Simulation summary

LDA gives an isolated sheet of SnGeSb₄Te₈ (C2/m) (1L) a conduction-band effective mass of 0.10 m_e.